Calculated properties

Q: What does GGA-PBE give for CoIr (space group #166) (uniaxial strain ∥ [11-20]: +0.8%) (remark: not the ground state)?
A: The calculated band gap is 0.0 eV.